## CH3CH(CH3)OH adsorbed on Mo(110) precovered with 1.1 PhMe per nm², slab area 1.75 × 10⁻¹⁴ cm² per cell
rev-vdW-DF2 results
net Bader charge on the adsorbate: -0.08 e
work function change on adsorption: -0.37 eV
highest harmonic wavenumber of the adsorbate: 3369 cm-1

## Ir(hfac)(CO)2 adsorbed on Ir(211) precovered with 1.1 hfac per nm², 1.82 nm² cell, hfac: hexafluoroacetylacetonate
rev-vdW-DF2 results
net Bader charge on the adsorbate: -0.79 e
work function change on adsorption: 0.22 eV
highest harmonic wavenumber of the adsorbate: 3055 cm-1